compound	space group	case	method	remark	result
aqueous conversion of [B(C6H5O2)(OH)2] (trigonal planar, singlet, ligand bound by 1 phenolic O, protonated at phenolic O) to [B(C6H4O2)(OH)] (trigonal planar, singlet, ligand bound by 2 phenolic O)	-	balanced by liquid water; ligand, in any protonation state: catecholate	ωB97M-V/SMD//B3LYP-D4 with no outer waters	not checked against measurements	standard ΔG at 25 °C -3.3 kJ/mol
gaseous CHBr⁺	-	doublet, cation of: bromomethylene	ωB97X-D3(BJ)	-	C–H distance 1.097 Å; C–Br distance 1.693 Å; θ(Br–C–H) 133 °
gas-phase dissociative electron attachment e⁻ + Ru(chd)(CO)2 → Ru(CO)2⁻ + chd	-	chd: 1,3-cyclohexadiene	ωB97M-V//ωB97X-D3(BJ)	not checked against measurements	thermochemical reaction threshold ΔE(0 K) 1.52 eV
bare Co(0001)	-	reaction Hf(NMe2)4 → C8H23HfN4* + H* (by C-H scission; Hf(NMe2)4 = tetrakis(dimethylamido)hafnium) at a full inhibitor layer of acetic acid (bound by AcOH → C2H3O2* + ½ H2; 6.8 per nm²), less one molecule per cell,, 1.47 nm² cell, gas at 10 Pa	transition-state theory on rev-vdW-DF2//r2SCAN+rVV10	not checked against measurements; an unconfirmed saddle; with estimated vibrations	Arrhenius activation energy for reaction from the adsorbed state (250 °C) 1.58 eV; base-10 logarithm of the unimolecular rate constant from the adsorbed state in s⁻¹ at 250 °C -5.4; log10 of the fraction of impinging molecules that react at 250 °C -18.5
a-Si$_3$N$_4$ slab terminated by NH$_2$ (4.3 nm⁻²) and NH (4.3 nm⁻²)	-	Mo(CO)6 adsorbed on a full inhibitor layer of butylamine (bound by BuNH2 → C4H11N*; 1.7 per nm²), less one molecule per cell,, 1.16 nm² of surface per supercell	transition-state theory on HSE06-D3(BJ)//r2SCAN+rVV10	not checked against measurements; one patch of a glass that a learned potential made; the slab has a lower form; with estimated vibrations	activation energy for molecular desorption from the Arrhenius equation at 250 °C 0.59 eV; log10 of the rate constant for non-dissociative desorption in s⁻¹ at 150 °C 9.4; log10 of the rate constant for non-dissociative desorption in s⁻¹ at 250 °C 10.7; log10 of the rate constant for non-dissociative desorption in s⁻¹ at 350 °C 11.6
a-In-Ga-O (cation ratio In:Ga = 1:1)	-	O vacancy (charge +1; the missing O was bonded to 3 In; nearest metals In at 2.0 Å, In at 2.0 Å, In at 2.4 Å, Ga at 3.2 Å and In at 3.5 Å)	r2SCAN	not checked against measurements; a learned potential made the glass; this form is never the stable one in HSE06	standard deviation of the complete electron paramagnetic resonance line shape from hyperfine coupling to indium, gallium and hydrogen nuclei 251.4 mT; standard deviation of the full EPR spectrum due to In, Ga and H hyperfine splittings excluding the largest-contributing nucleus 149.0 mT; spin PR (fraction of the ~180-atom supercell) 0.065
water-induced Si–F bond scission in the Si(SiH$_3$)$_3$–F cluster model of post-halogen-etch Si in aqueous media	-	neat H₂O, associative path, 3 added explicit H₂O	LC-ωPBE-D3(BJ)/SMD//B3LYP-D4	this method missed its lab check	overall free-energy barrier ΔG‡ (25 °C, largest climb from the reactants or any earlier minimum) 75.4 kJ/mol; log10 of the Eyring rate constant per bond (s⁻¹) in pure water at 25 °C -0.4
gaseous CoCl2(PH3)	-	name: dichloro(phosphine)cobalt	binary-encounter-Bethe (BEB) theory on Hartree-Fock orbitals with an ωB97M-V threshold	not checked against measurements; Hartree-Fock's electronic state may differ from DFT's	electron-impact TICS at 70 eV 13.3 Å²; electron-impact TICS at 100 eV 12.9 Å²; electron-impact TICS at 200 eV 10.3 Å²; electron-impact TICS at 500 eV 6.18 Å²; electron-impact TICS at 1000 eV 3.80 Å²
a-In-Ga-O (cation ratio In:Ga = 3:1)	-	O atom (of a hydroxyl; neighbours In at 2.20 Å (which has 6 O), In at 2.27 Å (6 O), In at 2.37 Å (5 O); H at 0.977 Å; 0.98 Å from the defect) at interstitial H (charge +1; as a hydroxyl; nearest metals In at 2.5 Å, In at 2.7 Å, In at 2.7 Å, In at 2.9 Å and In at 3.2 Å)	HSE06 on r2SCAN geometries	such values missed their lab check; a learned potential made the glass	¹⁷O NMR quadrupolar coupling parameter C_Q -5.71 MHz; η (EFG) 0.59
Si$_2$ON$_2$	Cmc2$_1$	Er atom occupying a Si lattice site	HSE06	not checked against measurements	zero-phonon transition energy for electron capture by the q = 0 defect 5.64 eV; Franck–Condon shift for electron capture at charge 0 1.39 eV; average phonon energy ⟨ħω⟩ for electron trapping at a defect of charge 0 78 meV; classical CC-diagram barrier to nonradiative electron trapping by a defect of charge 0 3.26 eV; emission peak energy for radiative electron capture in charge state 0 4.25 eV; full width at half maximum of the emission band at room temperature for electron capture at charge 0 0.81 eV
gas-phase oxidative addition MoCp2 + HI → MoHCp2I	-	-	ωB97X-D3(BJ)	-	Hirshfeld partial charge on the Mo atom of the first reactant 0.36 e; d(I–H) of the reacting bond in the second reactant 1.61 Å; I–H Mayer bond order in the second reactant (reacting bond) 0.99; Hirshfeld charge at the I center of the second reactant -0.06 e
aqueous half-reaction [Fe(OH)2(H2O)4]⁺ + e⁻ ⇌ [Fe(OH)2(H2O)3] + H2O	-	-	ωB97M-V/SMD//B3LYP-D4 with no outer waters and a literature proton hydration energy	this method missed its lab check; the method's mean absolute error on like measurements is 0.49 V	standard reduction potential on the SHE scale 0.50 V